Simulation summary

## Ag₄CdHgSn₂S₄Se₄ (space group P1), external pressure of 3 GPa
HSE results
longest Sn bond length in the first coordination shell: 2.523 angstrom
relative change in volume ΔV/V0: -5.175 %

## PbSnS₂ (space group Amm2), (001)-plane biaxial strain: +0.5%
RS-DDH results
theoretical direct gap Eg,dir: 1.112 eV

## HfOs₄Zn₂Ge (space group P4/mmm)
r²SCAN results
electronic density of states near the Fermi level (within about 0.2 eV): 0.784 states/eV per atom
Hill shear modulus: 107.3 GPa
E_VRH: 280.9 GPa
C11: 407.9 GPa
C12: 121.8 GPa
C13: 200.7 GPa

## NaAg₂PS₄ (space group I4̄2m)
GGA-PBEsol results
volume per atom: 22 Å^3/atom